DFT results

compound & space group & case & method & remark & surface energy [J/m2] & expt. \\
\hline
LiFeO2 (001) & I41/amd, no. 141 & 4.1 Å slab & rigid-ion Morse (force field) & - & 2.18 & - \\
Heusler Ni2MnSn & Fm-3m & (110) surface, 8.4 Å film & PET-OMat-S (machine-learned potential) & - & 1.28 & - \\
CrSi2-type TaGe2 (0001) & - & 6.8 Å slab & r2SCAN meta-GGA & doubtful: it includes the strain energy of another functional's geometry & 1.94 & - \\
Cs2O (001) & Pnnm, no. 58 & 10.5 Å slab & PET-MAD-S 1.6 (machine-learned potential) & - & 0.33 & - \\
TiNbN2 (11-20) & P-6m2, no. 187 & 7.4 Å slab & MACE-MPA-0 (machine-learned potential) & - & 2.34 & - \\
ordered W0.5Mo0.5N (11-20) & P3m1, no. 156 & 5.8 Å slab & DFT (PBE) & doubtful: it includes the strain energy of another functional's geometry & 1.29 & - \\
TaWMo (110) & Fmm2, no. 42 & 6.6 Å slab & PET-OMat-S (machine-learned potential) & - & 3.11 & - \\
Ga2Al2PAs3 (11-20) & R3m, no. 160 & 3.9 Å slab & DFT-LDA & - & 0.73 & - \\
Pb2PF (11-20) & R-3m, no. 166 & 8.3 Å slab & DFT (PBEsol) & doubtful: it includes the strain energy of another functional's geometry & 0.43 & - \\
ordered In0.5Al0.5N (11-20) & P3m1, no. 156 & 10.0 Å slab & PET-MAD-S 1.6 (machine-learned potential) & - & 1.51 & - \\
ZrMoN2 (11-20) & P-6m2, no. 187 & 5.9 Å slab & DFT (PBEsol) & - & 2.37 & - \\
Pb2CGe (11-20) & R3m, no. 160 & 4.9 Å slab & DFT-LDA & doubtful: it includes the strain energy of another functional's geometry & 0.87 & - \\
wurtzite AlN (10-10) & - & 16.2 Å slab & PBE+D3 & doubtful: it includes the strain energy of another functional's geometry & 2.71 & - \\
C40 TaSi2 (0001) & P6422, no. 181 & 10.9 Å slab & vdW-DF2 & doubtful: it includes the strain energy of another functional's geometry & 1.89 & - \\
ordered MgS0.5Se0.5 (11-20) & R3m, no. 160 & 8.3 Å slab & PBEsol+D3(BJ) & doubtful: it includes the strain energy of another functional's geometry & 0.77 & - \\
Ti3MoSi2C6 (100) & C2, no. 5 & 14.5 Å slab & PET-OMAD-S (machine-learned potential) & - & 1.74 & - \\
TiVSi4 (110) & F222, no. 22 & 4.1 Å slab & DFT (PBEsol) & doubtful: it includes the strain energy of another functional's geometry & 2.12 & - \\
Fe2CoPd & P4/mmm & (110) surface, 7.8 Å film & BLYP & doubtful: it includes the strain energy of another functional's geometry & 1.62 & - \\
In & Cmce & (001) surface, 5.1 Å film & PBE+D3(BJ) & doubtful: it includes the strain energy of another functional's geometry & 0.57 & In (I4/mmm): mean surface energy 0.63 J/m² (generally measured just below melting point) \\
ordered AlP0.6Sb0.4 (11-20) & R3m, no. 160 & 6.1 Å slab & DFT (PBE) & - & 0.64 & - \\
EuGe2-type BaSi2 (11-20) & - & 12.2 Å slab & DFT (PBE) & - & 0.42 & - \\
Ga2InPAs2 (100) & I-4m2, no. 119 & 8.1 Å slab & PET-OMAD-S (machine-learned potential) & - & 0.63 & - \\
rutile VO2 (100) & P42/mnm, no. 136 & 11.5 Å slab & MACE-MPA-0 (machine-learned potential) & - & 0.77 & - \\
In5NP2As2 & R3m & (11-20) surface, 8.3 Å film & PET-OMat-S (machine-learned potential) & - & 0.38 & - \\